r²SCAN+rVV10 run on non-crystalline (SiO2)0.68(ZnO)0.32 (remark: a learned potential made the glass) finished: Cahill–Pohl κ_min at room temperature = 0.93 W/m·K, Cahill–Pohl κ_min in the high-temperature limit = 1.0 W/m·K, longitudinal acoustic velocity = 4.90 km s⁻¹, transverse elastic wave velocity = 2.93 km s⁻¹
r²SCAN+rVV10 run on non-crystalline (Bi2O3)0.447(ZrO2)0.374(Ta2O5)0.179 (remark: a learned potential made the glass) finished: Cahill–Pohl κ_min at room temperature = 0.61 W/m·K, Cahill–Pohl κ_min in the high-temperature limit = 0.64 W/m·K, longitudinal acoustic velocity = 3.40 km s⁻¹, transverse elastic wave velocity = 1.82 km s⁻¹
r²SCAN+rVV10 run on amorphous Hf85Al15 oxynitride with 22% N (remark: a learned potential made the glass) finished: Cahill–Pohl κ_min at room temperature = 0.95 W/m·K, Cahill–Pohl κ_min in the high-temperature limit = 1.1 W/m·K, longitudinal acoustic velocity = 4.97 km s⁻¹, transverse elastic wave velocity = 2.61 km s⁻¹
r²SCAN+rVV10 run on non-crystalline Si0.53Ca0.47O1.19N0.227 (remark: a learned potential made the glass) finished: Cahill–Pohl κ_min at room temperature = 1.1 W/m·K, Cahill–Pohl κ_min in the high-temperature limit = 1.3 W/m·K, longitudinal acoustic velocity = 6.43 km s⁻¹, transverse elastic wave velocity = 3.53 km s⁻¹
r²SCAN+rVV10 run on non-crystalline (SiO2)0.953(B2O3)0.047 (remark: a learned potential made the glass; the cells have voids) finished: Cahill–Pohl κ_min at room temperature = 1.0 W/m·K, Cahill–Pohl κ_min in the high-temperature limit = 1.2 W/m·K, longitudinal acoustic velocity = 5.88 km s⁻¹, transverse elastic wave velocity = 3.44 km s⁻¹
r²SCAN+rVV10 run on amorphous Si85B15 at 2.456 g/cm³ (remark: a learned potential made the glass) finished: Cahill–Pohl κ_min at room temperature = 1.1 W/m·K, Cahill–Pohl κ_min in the high-temperature limit = 1.4 W/m·K, longitudinal acoustic velocity = 8.04 km s⁻¹, transverse elastic wave velocity = 4.48 km s⁻¹
r²SCAN+rVV10 run on non-crystalline Hf0.72Sr0.28O1.294N0.284 (remark: a learned potential made the glass) finished: Cahill–Pohl κ_min at room temperature = 0.77 W/m·K, Cahill–Pohl κ_min in the high-temperature limit = 0.84 W/m·K, longitudinal acoustic velocity = 4.38 km s⁻¹, transverse elastic wave velocity = 2.23 km s⁻¹
r²SCAN+rVV10 run on non-crystalline Ge24As37Se39 (at.%) (remark: a learned potential made the glass; its conductivities tend to be high) finished: Cahill–Pohl κ_min at room temperature = 0.33 W/m·K, Cahill–Pohl κ_min in the high-temperature limit = 0.33 W/m·K, longitudinal acoustic velocity = 2.60 km s⁻¹, transverse elastic wave velocity = 1.44 km s⁻¹
r²SCAN+rVV10 run on non-crystalline (SnO2)0.57(ZnO)0.27(MgO)0.16 (remark: a learned potential made the glass) finished: Cahill–Pohl κ_min at room temperature = 0.99 W/m·K, Cahill–Pohl κ_min in the high-temperature limit = 1.1 W/m·K, longitudinal acoustic velocity = 5.24 km s⁻¹, transverse elastic wave velocity = 2.76 km s⁻¹
r²SCAN+rVV10 run on non-crystalline Hf0.59Si0.41O1.15N0.567 (remark: a learned potential made the glass) finished: Cahill–Pohl κ_min at room temperature = 0.95 W/m·K, Cahill–Pohl κ_min in the high-temperature limit = 1.1 W/m·K, longitudinal acoustic velocity = 5.01 km s⁻¹, transverse elastic wave velocity = 2.71 km s⁻¹
r²SCAN+rVV10 run on amorphous Nb35Ti35Zr30 oxide (remark: a learned potential made the glass) finished: Cahill–Pohl κ_min at room temperature = 1.0 W/m·K, Cahill–Pohl κ_min in the high-temperature limit = 1.2 W/m·K, longitudinal acoustic velocity = 5.47 km s⁻¹, transverse elastic wave velocity = 2.96 km s⁻¹
r²SCAN+rVV10 run on non-crystalline (Al2O3)0.726(TiO2)0.23(Ta2O5)0.044 (remark: a learned potential made the glass) finished: Cahill–Pohl κ_min at room temperature = 1.4 W/m·K, Cahill–Pohl κ_min in the high-temperature limit = 1.8 W/m·K, longitudinal acoustic velocity = 7.42 km s⁻¹, transverse elastic wave velocity = 4.04 km s⁻¹
r²SCAN+rVV10 run on non-crystalline (ZnO)0.43(SnO2)0.4(HfO2)0.17 (remark: a learned potential made the glass) finished: Cahill–Pohl κ_min at room temperature = 0.94 W/m·K, Cahill–Pohl κ_min in the high-temperature limit = 1.1 W/m·K, longitudinal acoustic velocity = 4.99 km s⁻¹, transverse elastic wave velocity = 2.53 km s⁻¹
r²SCAN+rVV10 run on amorphous Sn55Zn45 oxide (remark: a learned potential made the glass) finished: Cahill–Pohl κ_min at room temperature = 0.97 W/m·K, Cahill–Pohl κ_min in the high-temperature limit = 1.1 W/m·K, longitudinal acoustic velocity = 5.26 km s⁻¹, transverse elastic wave velocity = 2.63 km s⁻¹
r²SCAN+rVV10 run on amorphous Hf74Si19Al7 oxide (remark: a learned potential made the glass) finished: Cahill–Pohl κ_min at room temperature = 0.89 W/m·K, Cahill–Pohl κ_min in the high-temperature limit = 0.98 W/m·K, longitudinal acoustic velocity = 4.61 km s⁻¹, transverse elastic wave velocity = 2.49 km s⁻¹
r²SCAN+rVV10 run on amorphous La64Sr36 oxide (remark: a learned potential made the glass) finished: Cahill–Pohl κ_min at room temperature = 0.64 W/m·K, Cahill–Pohl κ_min in the high-temperature limit = 0.68 W/m·K, longitudinal acoustic velocity = 4.29 km s⁻¹, transverse elastic wave velocity = 2.13 km s⁻¹